| formula | symmetry | method | remark | highest zone-center phonon [cm-1] |
|---|---|---|---|---|
| ZrNb2WP4 | No. 25 | DFT (PBEsol) | without LO-TO splitting | 409 |